Calculated properties

| crystal | space group | case | theory | remark | Eb of interstitial O to the vacancy (no ZPE, Eb > 0 for attraction) [eV] | trapping energy of interstitial oxygen at the vacancy (positive if trapping is favourable, including r2SCAN zero-point energy) [eV] |
|---|---|---|---|---|---|---|
| tetragonal TiTaN2 | I41/amd, #141 | V_N–O complex, O next to 3 Ta, 3 Ti and 2 N | r²SCAN+rVV10 on rescaled r²SCAN geometries | not checked against measurements; the real crystal is probably full of vacancies, unlike this ideal one | 4.06 | 4.13 |